W3Ta electrode on amorphous Al2O3; r2SCAN (remark: a learned potential made the glass; this method failed a lab check: effective work function on HfO₂); EWF: 4.027 eV
crystalline MoNi electrode on amorphous HfO2, interfacial oxygen 7 nm⁻²; r2SCAN (remark: a learned potential made the glass; this method failed its lab check); EWF: 5.050 eV
crystalline IrOs on amorphous ZrO2 with 2 O/nm² between them; r2SCAN (remark: a learned potential made the glass; this method failed its lab check); EWF: 5.035 eV
crystalline NbTiN2 electrode on amorphous Al2O3, interfacial oxygen 2 nm⁻²; r2SCAN (remark: a learned potential made the glass; this method failed its lab check); EWF: 4.421 eV
crystalline Hf3AlC4 electrode on amorphous HfO2, interfacial oxygen 2 nm⁻²; r2SCAN (remark: a learned potential made the glass; this method failed its lab check); EWF: 3.460 eV
OsY electrode on amorphous Al2O3; r2SCAN (remark: a learned potential made the glass; this method failed a lab check: effective work function on HfO₂); EWF: 3.345 eV
crystalline Hf3NbN4 electrode on amorphous ZrO2; r2SCAN (remark: a learned potential made the glass; this method failed its lab check); EWF: 3.486 eV
Al3Sr electrode on amorphous HfSiO4; r2SCAN (remark: a learned potential made the glass; this method failed a lab check: effective work function on HfO₂); EWF: 3.758 eV
Ir3Ta electrode on amorphous HfSiO4; r2SCAN (remark: a learned potential made the glass; this method failed a lab check: effective work function on HfO₂); EWF: 4.753 eV
crystalline RuW electrode on amorphous ZrO2, interfacial oxygen 7 nm⁻²; r2SCAN (remark: a learned potential made the glass; this method failed its lab check); EWF: 4.713 eV
largely disordered CrHf electrode on amorphous HfO2, interfacial oxygen 4.5 nm⁻²; r2SCAN (remark: a learned potential made the glass; this method failed its lab check); EWF: 3.445 eV
crystalline Ta3Ru electrode on amorphous ZrO2, interfacial oxygen 4.5 nm⁻²; r2SCAN (remark: a learned potential made the glass; this method failed its lab check); EWF: 3.914 eV
MoZn on amorphous HfO2; r2SCAN (remark: a learned potential made the glass; this method failed a lab check: effective work function on HfO₂); EWF: 3.866 eV
largely disordered Ba3Pt electrode on amorphous HfO2, interfacial oxygen 2 nm⁻²; r2SCAN (remark: a learned potential made the glass; this method failed its lab check); EWF: 3.352 eV
largely disordered TcY electrode on amorphous ZrO2, interfacial oxygen 2 nm⁻²; r2SCAN (remark: a learned potential made the glass; this method failed its lab check); EWF: 3.434 eV
largely disordered Ni3Zr electrode on amorphous Al2O3; r2SCAN (remark: a learned potential made the glass; this method failed its lab check); EWF: 3.670 eV
crystalline Ti3HfC4 on amorphous HfO2 with 2 O/nm² between them; r2SCAN (remark: a learned potential made the glass; this method failed its lab check); EWF: 3.440 eV
crystalline MoSc on amorphous ZrO2; r2SCAN (remark: a learned potential made the glass; this method failed its lab check); EWF: 3.763 eV
Ru3Pb on amorphous HfO2; r2SCAN (remark: a learned potential made the glass; this method failed a lab check: effective work function on HfO₂); EWF: 4.393 eV
crystalline WYN2 on amorphous ZrO2 with 7 O/nm² between them; r2SCAN (remark: a learned potential made the glass; this method failed its lab check); EWF: 3.979 eV
crystalline Pd3Ir electrode on amorphous HfO2, interfacial oxygen 4.5 nm⁻²; r2SCAN (remark: a learned potential made the glass; this method failed its lab check); EWF: 5.902 eV
crystalline Ta3HfC4 electrode on amorphous Al2O3, interfacial oxygen 4.5 nm⁻²; r2SCAN (remark: a learned potential made the glass; this method failed its lab check); EWF: 4.113 eV
Tl3Ag electrode on amorphous Al2O3; r2SCAN (remark: a learned potential made the glass; this method failed a lab check: effective work function on HfO₂); EWF: 3.910 eV
crystalline Ag3Ni on amorphous Al2O3 with 4.5 O/nm² between them; r2SCAN (remark: a learned potential made the glass; this method failed its lab check); EWF: 5.979 eV